[rev-vdW-DF2] reaction Ir(MeCp)(chd)* → Ir(chd)* + (MeCp)* on Ir(211) precovered with 7.7 O per nm², 1.82 nm² cell, chd: 1,3-cyclohexadiene: transition-state Ir–C bond length for the bond being broken = 2.35 Å, modulus of the imaginary harmonic frequency of the transition structure on a rigid slab = 15 cm^-1, q_ads(TS), net Bader charge = 0.50 e, ΔE_ZPE‡ for the forward reaction = -0.01 eV